First-principles data

LDA predicts that a P substitutional on S (site 6 of 7) in NbMo3S7Se (P3m1, trigonal) (1 in every 21 substituted) has a density of states within about 0.4 eV of the Fermi level of 0.216 states/eV per atom.
PBE+rVV10L predicts that a neutral Co antisite on the Hf site in HfCo2 (Fd-3m, cubic) (supercell size: 24 atoms) has a density of states within about 0.4 eV of the Fermi level of 1.309 states/eV per atom, a spin polarisation near the Fermi level of -36.34 %, a net spin moment of the cell of 11.62 μB and a largest spin moment on one atom of 1.110 μB.
PBE predicts that Ta3Ti (Fm-3m, cubic) has a density of states within about 0.4 eV of the Fermi level of 1.599 states/eV per atom and an energy of mixing from Ta and Ti in the Im-3m structure of 20.54 meV/atom.
r2SCAN predicts that ThGeSe (I4/mmm, tetragonal) has a density of states within about 0.4 eV of the Fermi level of 0.187 states/eV per atom.
r²SCAN+rVV10 predicts that a neutral Si-site vacancy (site 1 of 4) in Ti4PtNi3Si4 (Pm, monoclinic) (supercell size: 24 atoms) has a density of states within about 0.4 eV of the Fermi level of 0.617 states/eV per atom.
PBE gives a W substitutional on vanadium in Ti3V2Si3 (P63/mcm, hexagonal) (1 in every 8 substituted) a density of states within about 0.4 eV of the Fermi level of 0.685 states/eV per atom.
PBEsol predicts that Bi substituting for Sn in Si4Ge3Sn (P3m1) (1 in 4) has a density of states within about 0.4 eV of the Fermi level of 0.167 states/eV per atom.
PBEsol predicts that a neutral Co-site vacancy in YCo2Ge2 (I4/mmm, tetragonal) (supercell size: 25 atoms) (remark: doubtful: the average over energy may be far from the value at the Fermi level itself, and can even change the other way) has a density of states within about 0.4 eV of the Fermi level of 0.652 states/eV per atom.
r2SCAN predicts that a neutral Si-site vacancy (site 2 of 4) in HfTiSi4 (P21/m, monoclinic) (supercell size: 24 atoms) has a density of states within about 0.4 eV of the Fermi level of 0.288 states/eV per atom.
PBEsol predicts that YIn3N4 (Pm-3m, cubic) has a density of states within about 0.4 eV of the Fermi level of 0.235 states/eV per atom, a highest zone-centre vibration of the computed cell of 477.4 cm⁻¹ and an energy of mixing from YN and InN in the Fm-3m structure of 33.12 meV/atom.
optB88-vdW predicts that MgSe2 (P63/mmc) has a density of states within about 0.4 eV of the Fermi level of 0.163 states/eV per atom.
vdW-DF2 predicts that WMo2Pt6 (C2/m, monoclinic) has a density of states within about 0.4 eV of the Fermi level of 0.579 states/eV per atom.
SCAN predicts that In substituting for Pd in Pd (Fm-3m) (1 in 27) (remark: doubtful) has a density of states within about 0.4 eV of the Fermi level of 1.321 states/eV per atom.
PBE gives Sn4As3P (Pm-3m, cubic) a density of states within about 0.4 eV of the Fermi level of 0.366 states/eV per atom.
r2SCAN predicts that a N substitutional on B in lanthanum dodecaboride (LaB12) (Fm-3m, cubic) (doped with 8.33% nitrogen) has a density of states within about 0.4 eV of the Fermi level of 0.098 states/eV per atom.
PBE predicts that HfW3O8 (P1, triclinic) has a density of states within about 0.4 eV of the Fermi level of 0.422 states/eV per atom.
PBE predicts that PdNi2 (P-3m1) has a density of states within about 0.4 eV of the Fermi level of 1.488 states/eV per atom, a spin polarisation near the Fermi level of -66.67 % and a largest spin moment on one atom of 0.770 μB.
PBEsol gives a Hg substitutional on Al (next to 6 Al and 8 Ru) in Ru2Al3 (I4/mmm, tetragonal) (1 in every 15 substituted) a density of states within about 0.4 eV of the Fermi level of 0.319 states/eV per atom.
BLYP predicts that a neutral O interstitial in NaAlSi (P4/nmm, tetragonal) (supercell size: 24 atoms) has a density of states within about 0.4 eV of the Fermi level of 0.161 states/eV per atom.
r²SCAN+SOC gives an Y substitutional on Hf in HfNbC2 (P4/mmm, tetragonal) (1 in every 8 substituted) a density of states within about 0.4 eV of the Fermi level of 0.255 states/eV per atom.
PBEsol gives Mg3Ag5 (C222, orthorhombic) a density of states within about 0.4 eV of the Fermi level of 0.286 states/eV per atom.
revPBE gives a P substitutional on N in anti-NiAs-type niobium nitride (doped with 25% phosphorus) a density of states within about 0.4 eV of the Fermi level of 0.396 states/eV per atom.
PBEsol predicts that a neutral In vacancy in RbAu4In2 (I4/mcm) (28-atom cell) has a density of states within about 0.4 eV of the Fermi level of 0.311 states/eV per atom.
LDA gives KPb2 (Fd-3m) (remark: doubtful: the k-mesh, or the interpolation on it, may be too coarse) a density of states within about 0.4 eV of the Fermi level of 0.403 states/eV per atom.